Simulation summary

Within r²SCAN, Sr2MgPd4In3 (P-4m2) is found to have an interband ε_2 at 3 eV of 5.9 and an interband ε_2 at 5 eV of 4.1.

Within r²SCAN, SrPd4Ag (F-43m) is found to have an interband ε_2 at 3 eV of 9.5 and an interband ε_2 at 5 eV of 4.2.

Within r2SCAN+rVV10, La2SeCl2 (R-3m) is found to have an interband ε_2 at 3 eV of 3.3 and an interband ε_2 at 5 eV of 1.1.

Within r²SCAN, CaIrPN (P4/nmm) is found to have an interband ε_2 at 3 eV of 3.1 and an interband ε_2 at 5 eV of 8.0.

Within r²SCAN, SrIrIn3Ga (Pmma) is found to have an interband ε_2 at 0.5 eV of 20, an interband ε_2 at 0.75 eV of 26, an interband ε_2 at 1 eV of 22, an interband ε_2 at 1.25 eV of 26, an interband ε_2 at 1.5 eV of 33 and an interband ε_2 at 2 eV of 29.

Within r²SCAN, Y2MgZn6 (P-3m1) is found to have an interband ε_2 at 3 eV of 10 and an interband ε_2 at 5 eV of 6.0.

Within r²SCAN, SrMgPt2Ge2 (P-3m1) is found to have an interband ε_2 at 0.5 eV of 19, an interband ε_2 at 0.75 eV of 17, an interband ε_2 at 1 eV of 23, an interband ε_2 at 1.25 eV of 18, an interband ε_2 at 1.5 eV of 11 and an interband ε_2 at 2 eV of 7.2.

Within r²SCAN, Hf4Se5S (C2/m) is found to have an interband ε_2 at 0.5 eV of 7.5, an interband ε_2 at 0.75 eV of 1.2, an interband ε_2 at 1 eV of 0.59, an interband ε_2 at 1.25 eV of 2.5, an interband ε_2 at 1.5 eV of 12 and an interband ε_2 at 2 eV of 20.